Calculated properties

Sn<sub>2</sub>Mg<sub>4</sub>Ba in No. 136 by r2SCAN meta-GGA → real part of the relative permittivity at 633 nm 1.3, imaginary dielectric function ε<sub>2</sub>(633 nm) 26
Pd8Zn3P2 in Cmmm by r2SCAN meta-GGA → real part of the relative permittivity at 633 nm -6.9, imaginary dielectric function ε<sub>2</sub>(633 nm) 19
Ba4Au3 in C2/m by r2SCAN meta-GGA → real part of the relative permittivity at 633 nm -7.7, imaginary dielectric function ε<sub>2</sub>(633 nm) 7.2
BaPdZn2Ga in P4/mmm by r2SCAN meta-GGA → real part of the relative permittivity at 633 nm 3.9, imaginary dielectric function ε<sub>2</sub>(633 nm) 24